Simulation summary

Q: What does r2SCAN+rVV10 give for a free-standing ZrO2 slab (parent phase: polar orthorhombic Pca21, orientation: (011), cation layers: 8) (biaxially strained by -1.5%, positive and negative faces capped with OH⁻ and H⁺ respectively, 1 of each per 37 Å² cell, polar axis [001]) (remark: not checked against measurements)?
A: The change from the bulk in the spacing between cation layers 1 and 2 (counted from the polarization's positive face) is -21.7 %, the change from the bulk in the spacing between cation layers 2 and 3 (counted from the polarization's positive face) is 10.3 %, the change from the bulk in the spacing between cation layers 3 and 4 (counted from the polarization's positive face) is -2.9 %, the change from the bulk in the spacing between cation layers 4 and 5 (counted from the polarization's positive face) is 2.2 %, the change from the bulk in the spacing between cation layers 5 and 6 (counted from the polarization's positive face) is -1.9 % and the change from the bulk in the spacing between cation layers 6 and 7 (counted from the polarization's positive face) is 4.1 %.